Simulation summary

r2SCAN+rVV10 gives Cl2 adsorbed on 4H-SiC(0001), with one H on each top Si atom (coverage 1.02 per nm², intact) a shortest nonbonded distance from adsorbate Cl to surface H of 2.25 Å and a largest change in Cl-Cl bond length on adsorption of 0.024 Å. r2SCAN+rVV10 gives SiMe2Cl2 adsorbed on Si(100)-(2×1), with one H on each dimer atom (molecular adsorbate, areal density 0.85 nm⁻²) a shortest nonbonded distance from adsorbate Cl to surface H of 2.98 Å. r2SCAN+rVV10 predicts that Si(nPr)Cl3 adsorbed on β-Si3N4(0001) with 6.0 NH2 and 6.0 NH per nm² (molecular adsorbate, areal density 0.67 nm⁻²) has a shortest nonbonded distance from adsorbate Cl to surface H of 2.66 Å and a largest change in Si-Cl bond length on adsorption of 0.015 Å. r2SCAN+rVV10 gives MoOCl4/a-SiO2 (2.1 OSiMe3 nm⁻², 2.1 OH nm⁻²) (molecular adsorbate, areal density 0.69 nm⁻²) (remark: one small patch, and a learned potential made the glass; the surface is metastable, as it has a lower form) a shortest nonbonded distance from adsorbate Cl to surface H of 2.79 Å, a largest change in Mo-Cl bond length on adsorption of 0.009 Å and a largest change in Mo-O bond length on adsorption of -0.003 Å.